crystal & symmetry & system & functional & remark & result \\
\hline
HfZrO4 & Cmmm & Br on O's site, on the 4g site with 1 Hf + 2 Zr neighbours at a mean 2.10 Å & DD-RSH-CAM & - & distance from the Br atom to its nearest neighbour, Hf (charge +1) 2.49 Å; displacement of the Br atom from the lattice site (charge +1) 0.45 Å; distance from the Br atom to its nearest neighbour, Hf (charge 0) 2.49 Å; displacement of the Br atom from the lattice site (charge 0) 0.39 Å; distance from the Br atom to its nearest neighbour, Hf (charge -1) 2.49 Å; displacement of the Br atom from the lattice site (charge -1) 0.32 Å \\
t-HfO$_2$ & - & bromine incorporated on the oxygen sublattice & DD-RSH-CAM & this charge state isn't settled & distance from the Br atom to its nearest neighbour, Hf (charge -2) 2.51 Å; displacement of the Br atom from the lattice site (charge -2) 0.45 Å \\